First-principles data

| compound | symmetry | system | functional | distance from the C atom to its nearest neighbour, S (charge +1) [Å] | distance from the C atom to its nearest neighbour, S (charge -1) [Å] | distance from the C atom to its nearest neighbour, S (charge -2) [Å] |
|---|---|---|---|---|---|---|
| zinc-blende ZnS | F-43m | interstitial C | r2SCAN meta-GGA | 1.60 | 1.72 | 1.77 |